Calculated properties

Within RPBE ΔSCF on r2SCAN+rVV10 geometries, a surface W atom (bonded to 10 W, and to C of the adsorbate; 0.1 Å above the adsorbate-free surface's top heavy atom; one of 2 alike) beside intact adsorbed 3-hexyne on bare W(110) (coverage 0.88 per nm²) (remark: its lab check passed, but had no case like this) is found to have a binding energy of the W 4f7/2 photoemission line (zero at the Fermi level, calibrated using one measured line) of 31.34 eV and a W 4f7/2 BE shift from the substrate signal of -0.05 eV.